Calculated properties

In4S5Se in C2, #5, uniaxial strain ε = -0.5% along [100] | PET-OMAD-S (machine-learned potential) | strain-induced change in total energy: 0.127 meV/atom | uniaxial normal stress (compression negative): -0.364 GPa
CdF4Zn in Cmmm, #65, uniaxial strain ε = -2% along [100] | PBEsol | average volume per atom: 13 Å³ per atom